First-principles data

Task: estimate the r2SCAN result for Zn$_{2}$HgCdSe$_{4}$ (Cm) (+1% uniaxial strain parallel to [100]).
Answer: E$_{strain}$ 0.463 meV/atom and uniaxial stress (tension positive) 0.572 GPa

Task: estimate the r2SCAN result for chromium disilicide (Fddd) (+3% (001) biaxial strain, out-of-plane dimension fixed).
Answer: E$_{strain}$ 28.41 meV/atom and average of the two in-plane principal stresses (tension taken as positive) 12.03 GPa